First-principles data

## AgAu₂In₂ (Pmmn)
DFT-r2SCAN results
absorption of a small sphere in water (400 to 700 nm): 18 μm²/μm³
absorption of a small sphere in water (700 to 1350 nm): 2.5 μm²/μm³

## LaMgAg₂Al (I4̄m2)
DFT-r2SCAN results
absorption of a small sphere in water (400 to 700 nm): 26 μm²/μm³
absorption of a small sphere in water (700 to 1350 nm): 5.7 μm²/μm³